When the etch step Br2(g) → Br (on 1 Ga) + Br (on 1 N) (Br2 breaking its Br-Br bond) on pristine GaN(10-10) (cell area 0.99 nm²) is calculated with transition-state theory on rev-vdW-DF2//r2SCAN+rVV10 (remark: not checked against measurements; a lower path may exist), the log10 of the rate constant of crossing the barrier in s⁻¹ (from the adsorbed state, 25 °C) is 10.8, the log10 of the rate constant of crossing the barrier in s⁻¹ (from the adsorbed state, 250 °C) is 11.5 and the log10 of the rate constant of crossing the barrier in s⁻¹ (from the adsorbed state, 600 °C) is 11.8. We ran transition-state theory on r2SCAN+rVV10 on the reaction C (second layer) + Si (top layer) → C (top layer) + Si (second layer) (direct exchange between the top two layers; the two bonded atoms swap places directly, with no adatom or vacancy to help) on H/Si(001)-(2×1) with ε∥ = −1.5% (2.29 nm² supercell) (remark: not checked against measurements; a spin crossing wasn't calculated; a structure isn't fully relaxed; its electronic state is in doubt) and found that its log10 of the rate constant of crossing the barrier in s⁻¹ (400 °C) is -10.0, its log10 of the rate constant of crossing the barrier in s⁻¹ (600 °C) is -4.6, its log10 of the rate constant of crossing the barrier in s⁻¹ (800 °C) is -1.2 and its log10 of the rate constant of crossing the barrier in s⁻¹ (1000 °C) is 1.2. When the reaction SiH2Cl2(g) → SiHCl2* + H* (dissociative adsorption) at the two atoms of the upper terrace's last dimer (bare Si and bare Si) on otherwise H-terminated Si(001)-(2×1) with rebonded SB steps (4.73 nm² supercell) is calculated with transition-state theory on rev-vdW-DF2//r2SCAN+rVV10 (remark: r2SCAN+rVV10 missed its lab check on barriers), the log10 of the rate constant of crossing the barrier in s⁻¹ (from the adsorbed state, 800 °C) is 10.4. When the reaction O-Hf(NEtMe)3* + MeNH2 → O-Hf(NHMe)(NEtMe)2* + HNEtMe (co-reactant's ligand exchange; following O-H* + Hf(NEtMe)4 → O-Hf(NEtMe)3* + HNEtMe; the grafted Hf is bonded to one O and one OH of the surface) on OH-terminated α-cristobalite SiO2(101), 4.9 single SiOH/nm² (1.63 nm² supercell) is calculated with transition-state theory on ωB97M-V//r2SCAN+rVV10 (remark: r2SCAN+rVV10 missed its lab check on barriers; a barrierless path may exist; a lower path may exist), the log10 of the rate constant of crossing the barrier in s⁻¹ (from the adsorbed state, 100 °C) is -0.8, the log10 of the rate constant of crossing the barrier in s⁻¹ (from the adsorbed state, 200 °C) is 2.1, the log10 of the rate constant of crossing the barrier in s⁻¹ (from the adsorbed state, 300 °C) is 4.1 and the log10 of the rate constant of crossing the barrier in s⁻¹ (from the adsorbed state, 400 °C) is 5.4. When the reaction H* + H* → H2(g) (recombinative desorption) at two bonded surface atoms (Ga-H and As-H) on otherwise clean (110)-oriented GaAs surface (1.35 nm² supercell) is calculated with transition-state theory on ωB97M-V//r2SCAN+rVV10 (remark: r2SCAN+rVV10 missed its lab check on barriers; a higher saddle may lie on the way), the log10 of the rate constant of crossing the barrier in s⁻¹ (400 °C) is 1.3, the log10 of the rate constant of crossing the barrier in s⁻¹ (550 °C) is 3.5 and the log10 of the rate constant of crossing the barrier in s⁻¹ (700 °C) is 5.0. We ran transition-state theory on rev-vdW-DF2//r2SCAN+rVV10 on the reaction aniline → NHPh* + H* (dissociative adsorption) on clean Mo(110) (1.12 nm² supercell) (remark: r2SCAN+rVV10 missed its lab check on barriers) and found that its log10 of the rate constant of crossing the barrier in s⁻¹ (from the adsorbed state, 100 °C) is 3.4, its log10 of the rate constant of crossing the barrier in s⁻¹ (from the adsorbed state, 200 °C) is 5.5, its log10 of the rate constant of crossing the barrier in s⁻¹ (from the adsorbed state, 300 °C) is 6.9 and its log10 of the rate constant of crossing the barrier in s⁻¹ (from the adsorbed state, 400 °C) is 7.8. We ran transition-state theory on HSE06-D3(BJ)//r2SCAN+rVV10 on the reaction CH3* + H* → CH4(g) (recombinative desorption) at two top atoms that surface each other across a trough (Ge-CH3 and Ge-H) on Si(110) surface with its remaining dangling bonds terminated by H (1.25 nm² supercell) (remark: r2SCAN+rVV10 missed its lab check on barriers; a state with two lone dangling bonds may have a lower, spin-polarized form) and found that its log10 of the rate constant of crossing the barrier in s⁻¹ (from the start of the path, 400 °C) is -4.9, its log10 of the rate constant of crossing the barrier in s⁻¹ (from the start of the path, 600 °C) is -0.8, its log10 of the rate constant of crossing the barrier in s⁻¹ (from the start of the path, 800 °C) is 1.8 and its log10 of the rate constant of crossing the barrier in s⁻¹ (from the start of the path, 1000 °C) is 3.6. When the reaction SiCl2(g) + H* → SiHCl2* (insertion in a surface bond) at a surface Si atom on H-covered Si0.75Ge0.25(001)-2×1, strained to the lattice of Si (−1.0%) (2.36 nm² cell) is calculated with transition-state theory on HSE06-D3(BJ)//r2SCAN+rVV10 (remark: not checked against measurements; one random arrangement of the alloy), the log10 of the rate constant of crossing the barrier in s⁻¹ (from the adsorbed state, 800 °C) is 8.7 and the log10 of the rate constant of crossing the barrier in s⁻¹ (from the adsorbed state, 1000 °C) is 9.3. When the reaction GeH4(g) → GeH3* + H* (dissociative adsorption) at the two atoms of one dimer (bare Si and bare Si) on clean Si(001)-2×1 with a single Sb atom immediately beneath the site (2.36 nm² supercell) is calculated with transition-state theory on HSE06-D3(BJ)//r2SCAN+rVV10 (remark: r2SCAN+rVV10 missed its lab check on barriers; a barrierless path may exist; its electronic state is in doubt), the log10 of the rate constant of crossing the barrier in s⁻¹ (from the adsorbed state, 800 °C) is 10.3 and the log10 of the rate constant of crossing the barrier in s⁻¹ (from the adsorbed state, 1000 °C) is 10.6. We ran transition-state theory on rev-vdW-DF2//r2SCAN+rVV10 on the reaction O-H* + O-TiCl3* → (O)2TiCl2* + HCl (later ligand exchange; following O-H* + TiCl4 → O-TiCl3* + HCl; the grafted Ti is bonded to one O and one OH of the surface) on hydroxylated anatase TiO2(001) with 4.7×10¹⁴ cm⁻² terminal OH groups (1.28 nm² supercell) (remark: r2SCAN+rVV10 missed its lab check on barriers) and found that its log10 of the rate constant of crossing the barrier in s⁻¹ (100 °C) is 9.6, its log10 of the rate constant of crossing the barrier in s⁻¹ (200 °C) is 10.3, its log10 of the rate constant of crossing the barrier in s⁻¹ (300 °C) is 10.8 and its log10 of the rate constant of crossing the barrier in s⁻¹ (400 °C) is 11.1. We ran transition-state theory on ωB97M-V//r2SCAN+rVV10 on the reaction O-H* + (O)2GaEt* → (O)3Ga* + C2H6 (later ligand exchange; following O-H* + GaEt3 → O-GaEt2* + C2H6 and then O-H* + O-GaEt2* → (O)2GaEt* + C2H6; the grafted Ga is bonded to two O and two OH of the surface) on hydroxylated β-Ga2O3 substrate, (010) face, OH site density 5.8 nm^-2 (terminal) and 5.8 nm^-2 (bridging) (1.37 nm² supercell) (remark: r2SCAN+rVV10 missed its lab check on barriers) and found that its log10 of the rate constant of crossing the barrier in s⁻¹ (100 °C) is -8.6, its log10 of the rate constant of crossing the barrier in s⁻¹ (200 °C) is -4.0, its log10 of the rate constant of crossing the barrier in s⁻¹ (300 °C) is -1.1 and its log10 of the rate constant of crossing the barrier in s⁻¹ (400 °C) is 1.0. When the reaction N-H* + Ta(NtBu)(NEt2)3 → N-Ta(NtBu)(NEt2)2* + HNEt2 (first ligand exchange) on β-phase Si3N4(0001) with surface group densities of 6.0 nm⁻² (NH2) and 6.0 nm⁻² (NH) (1.50 nm² supercell) is calculated with transition-state theory on r2SCAN+rVV10 (remark: this method missed its lab check on barriers), the log10 of the rate constant of crossing the barrier in s⁻¹ (from the adsorbed state, 100 °C) is -4.5, the log10 of the rate constant of crossing the barrier in s⁻¹ (from the adsorbed state, 200 °C) is -0.9, the log10 of the rate constant of crossing the barrier in s⁻¹ (from the adsorbed state, 300 °C) is 1.5 and the log10 of the rate constant of crossing the barrier in s⁻¹ (from the adsorbed state, 400 °C) is 3.2.